Calculated properties

When NaBe2Ge2 in P4/nmm (on the lattice of CaBe2Ge2) is calculated with SCAN, the density of states within about 0.2 eV of the Fermi level is 0.285 states/eV per atom. When Sr2TiSnO6 in Fm-3m (-1% biaxial strain in the (001) plane) is calculated with PBEsol, the energy relative to the unstrained cell is 3.150 meV/atom and the mean in-plane stress, positive in tension is -3.813 GPa.